Computed values

At the r²SCAN level, Ti2InN MAX phase(0001) shows a γ_surf of 1.92 J/m^2. According to r²SCAN, tetragonal Ir4Zn(101) in I4/m, No. 87 has a γ_surf of 2.62 J/m^2. At the r²SCAN level, orthorhombic Ta5Ga2Sn(100) in Fmmm, No. 69 shows a γ_surf of 2.02 J/m^2. At the r²SCAN level, tetragonal Ca5Pt3(112) in I4/mcm, No. 140 shows a γ_surf of 0.73 J/m^2. At the r²SCAN level, rhombohedral CsPt2Se3(0001) in R-3m, No. 166 shows a γ_surf of 0.11 J/m^2. At the r2SCAN+rVV10 level, the (10-14) surface of LuScSb2 in R-3m shows a γ_surf of 0.77 J/m^2. According to r²SCAN, the (11-20) surface of Ti3Fe5Ge2 in R-3m (no spin) has a γ_surf of 2.75 J/m^2. According to r²SCAN, trigonal AgZnAl(10-10) in P-3m1, No. 164 has a γ_surf of 0.76 J/m^2. At the r²SCAN level, tetragonal NaGaGeO4(112) in I-4, No. 82 shows a γ_surf of 1.16 J/m^2. At the r²SCAN level, rhombohedral La2CuTe(10-11) in R-3m, No. 166 shows a γ_surf of 0.75 J/m^2. According to r²SCAN, cubic CoNi3Si8(221) in Pm-3m, No. 221 (spin-paired calculation) has a γ_surf of 1.49 J/m^2. At the r²SCAN level, monoclinic Y4Hf5N10(20-3) in C2/m, No. 12 shows a γ_surf of 1.37 J/m^2. According to r2SCAN+rVV10, monoclinic Li2TlMgSbSe4(10-2) in Cm, No. 8 has a γ_surf of 0.40 J/m^2. At the r2SCAN+rVV10 level, trigonal CdTe3(10-10) in P-3m1, No. 164 (remark: perhaps lowered by a distortion) shows a γ_surf of 0.10 J/m^2. According to r2SCAN+rVV10, monoclinic Zn5In2Sn5N12(010) in Cm, No. 8 has a γ_surf of 1.49 J/m^2. At the GGA-PBEsol level, the (10-10) surface of KLa2Te3 in P63/mmc shows a γ_surf of 0.48 J/m^2. At the GGA-PBEsol level, CsCl-type RhIn(110) in Pm-3m, No. 221 shows a γ_surf of 1.25 J/m^2. At the r²SCAN level, monoclinic Bi5Nb3O16(101) in P2, No. 3 (remark: may be polar) shows a γ_surf of 0.91 J/m^2. At the r²SCAN level, the (010) surface of NaLa(O2)2 in Pc shows a γ_surf of 1.19 J/m^2. At the r²SCAN level, hexagonal Au2Al3O6(11-22) in P-62m, No. 189 shows a γ_surf of 1.02 J/m^2. At the r²SCAN level, monoclinic Ga9Ge2SiBiAs5(11-2) in C2, No. 5 shows a γ_surf of 0.58 J/m^2. At the r²SCAN level, rhombohedral Cu2CdGe3S8(01-12) in R-3m, No. 166 shows a γ_surf of 0.37 J/m^2. At the r²SCAN level, tetragonal NbAs(114) in I4_1md, No. 109 shows a γ_surf of 2.05 J/m^2. At the r²SCAN level, the (111) surface of CaY2O4 in Fd-3m shows a γ_surf of 1.55 J/m^2. At the r²SCAN level, hexagonal ScZr7Al6(21-30) in P-6m2, No. 187 shows a γ_surf of 1.95 J/m^2. According to r²SCAN, rhombohedral NbVC2(10-14) in R-3m, No. 166 has a γ_surf of 1.42 J/m^2. According to r²SCAN, hexagonal Sr3GeO(21-31) in P6_3/mmc, No. 194 (remark: may be polar) has a γ_surf of 0.72 J/m^2. According to r²SCAN, cubic MgTe(100) in Fm-3m, No. 225 has a γ_surf of 0.28 J/m^2. At the r²SCAN level, a (110) slab of iron pyrite (FeS2) (spin-paired calculation) shows a γ_surf of 1.62 J/m^2. According to GGA-PBEsol, tetragonal KHf2N3(112) in I4/mmm, No. 139 has a γ_surf of 1.65 J/m^2. At the r2SCAN+rVV10 level, orthorhombic LiBa4BiTe3(021) in Pnma, No. 62 shows a γ_surf of 0.56 J/m^2. At the r²SCAN level, the (001) surface of KCuHfSe3 in P21/m shows a γ_surf of 0.33 J/m^2.